Calculations on nitrogen incorporated on the sulfur sublattice in Bi3GaS6 (Cmc2_1, No. 36) (site multiplicity 8, Wyckoff letter b, coordinates 0.16, 0.24, 0.78) with r2SCAN+rVV10 with HSE06 band edges yield a number of singly occupied orbitals in the +3 charge state of 0.00, a number of singly occupied orbitals in the +2 charge state of 1, a number of singly occupied orbitals in the +1 charge state of 0.00 and a number of singly occupied orbitals in the -1 charge state of 0.00.

Calculations on Sn_i migration in monoclinic ZrO2 (4+ charge state) with RPA+ on HSE06's orbitals (remark: this method missed its lab check) yield a barrier height for migration in the [1 0 1] direction of 2.35 eV.

With DFT-HSE06, we obtain for the (10-12) surface of NiMn(SeO4)2 (P-3m1) (ending in O over 2 O, from the bulk band edges) an ionisation energy of 8.86 eV.

With DFT-r2SCAN, we obtain for the (10-12) Sr2CuAgAs2 surface (P-6m2, No. 187) (terminated by CuAs over 2 Sr, from the bulk band edges) an E_vac − E_CBM of 2.80 eV.

Calculations on a missing oxygen atom in delafossite CuScO2 (R-3m, No. 166) with DFT-HSE06 yield a (2+/+) level relative to the valence band maximum of 0.64 eV, a (2+/+) level's depth below the conduction band minimum of 2.96 eV, a (+/0) level relative to the valence band maximum of 1.13 eV and a (+/0) level's depth below the conduction band minimum of 2.47 eV.

Calculations on the (101) CaWO4 surface (I4_1/amd, No. 141) (terminated by Ca over 2 O, from the bulk band edges) with DFT-HSE06 yield an E_vac − E_CBM of 1.42 eV.

Calculations on Ca_i migration in CaScO(BO3) (Pnma, No. 62) (ion charge: 2, path: the easiest) with r2SCAN on a learned potential's paths yield a migration energy ΔEm of 0.54 eV.

With DFT-r2SCAN, we obtain for a neutral missing copper atom in LaCuSe2 (P2_1/c, No. 14) (at the Cu-rich extreme) a formation energy E_f of 0.26 eV.

Calculations on the (110) AgPdAuF6 surface (P4_2nm, No. 102) (terminated by F over 2 F, from the bulk band edges) with DFT-r2SCAN yield an ionisation energy of 7.29 eV.

With DFT-HSE06, we obtain for the (101) MgZnSe2 surface (I-42d, No. 122) (terminated by half a layer of Se over Mg, from the bulk band edges) an ionisation energy of 6.61 eV.

Calculations on O on N's site in Ge3N4 (P31c) (site 6c at 0.0 0.68 0.04) with r2SCAN with HSE06 band edges yield a (+/-) level relative to the valence band maximum of 3.16 eV and a (+/-) level's depth below the conduction band minimum of 0.64 eV.

Calculations on the (100) Ba3SrCa2Te6 surface (C2/m, No. 12) (terminated by Te over BaCaTe) with r2SCAN+rVV10 yield a mean in-plane tensile surface stress of 0.7 N/m.

Calculations on a random alloy of Ca0.25Sr0.75SiO3 (P-1, No. 2) with DFT-r2SCAN yield a mixing energy of 2.9 meV atom⁻¹, an alloy interaction parameter of 0.078 eV per shared site, a mass density of 3.66 g cm⁻³ and a relative excess volume V^E/V_Vegard of 0.1 %.

Calculations on the (0001) LiMg2RuH7 surface (P6_3/mmc, No. 194) (terminated by 3 H over Mg, from the bulk band edges) with DFT-r2SCAN yield an ionisation energy of 5.61 eV.

Calculations on Ta5Te2 (I4/mmm, No. 139) with r2SCAN+rVV10 yield a calculated energy band gap of 0.00 eV.

With DFT-HSE06, we obtain for the (110) LiWSbO6 surface (Pbcn, No. 60) (terminated by LiO over O, from the bulk band edges) an E_vac − E_CBM of 4.37 eV.